We ran rev-vdW-DF2 on the dissociation of adsorbed CH$_{3}$NH into adsorbed CH$_{3}$N and H on Ru(10$\bar{1}$1) (remark: this method missed its lab check) and found that its activation barrier relative to the adsorbed reactant is 0.71 eV.

When a Zn atom (neighbours O at 1.93, 1.96 and 2.06 Å; nearest metal Ga at 2.71 Å; 1.96 Å from the defect) at an O vacancy holding one H (charge 0; as H on metal; the missing O was bonded to 1 Ga and 3 Zn; nearest metals Ga at 1.6 Å, Zn at 2.0 Å, Zn at 2.1 Å, Zn at 2.8 Å and Ga at 3.2 Å) in amorphous ternary oxide containing gallium and zinc in a mole ratio of 1 to 5 is calculated with HSE06 on r2SCAN geometries (remark: a learned potential made the glass; this form is never the stable one in HSE06), the l = 0 component of the spin population in the atom's PAW augmentation sphere is 0.067 electrons, the spin-up minus spin-down p occupancy of the atom's PAW sphere is 0.054 electrons and the d-orbital spin population in the atom's PAW sphere is 0.006 electrons.